Calculated properties

crystal, space group, system, functional, result
HfSc2CO2 (10-12) surface, P6_3/mmc, -, DFT-LDA, work function 3.4 eV
SnBa2Se3F2, Pnma, K_Ba, "r2SCAN+rVV10, against HSE06's band edges", "trap depth of the deepest defect level, relative to the nearest band edge 0.55 eV; acceptor transition level of the dopant relative to the valence-band maximum 0.55 eV"